First-principles data

r2SCAN gives Ta4CoRu3 (Im-3m) a net spin moment of 0.4 Bohr magnetons per atom.

r²SCAN0 gives strontium fluoride (No. 189) a net spin moment of 0.0 Bohr magnetons per atom.

r²SCAN+rVV10 predicts that ThGeBi (I4/mmm) has a net spin moment of 0.0 Bohr magnetons per atom.

r2SCAN gives Ni3IrH (Pm-3m) a net spin moment of 0.4 Bohr magnetons per atom.

r²SCAN+rVV10 gives KSiB3 (Pnnm) a net spin moment of 0.0 Bohr magnetons per atom.

r²SCAN+rVV10 gives BeB₂O₄ (No. 72) a net spin moment of 0.0 Bohr magnetons per atom.

r2SCAN gives Re₂WC (No. 187) a net spin moment of 0.0 Bohr magnetons per atom.

PBE gives AgLi₂NaS₂ (No. 72) a net spin moment of 0.0 Bohr magnetons per atom.

r2SCAN gives CaGeO3 (R-3) a net spin moment of 0.0 Bohr magnetons per atom.

r2SCAN predicts that SnHgF₆ (No. 148) has a net spin moment of 0.0 Bohr magnetons per atom.

PBE gives WMnNiO₆ (No. 163) a net spin moment of 0.1 Bohr magnetons per atom.

r²SCAN+rVV10 gives Zr₂NCl₂ (No. 164) a net spin moment of 0.0 Bohr magnetons per atom.